Crystal & Method & E$_{rel}$ (start = 0) [eV] \\
\hline
Si: the Si(001) surface with 3 N and 2 H added, structure 448b29 & PBEsol & -2.56 \\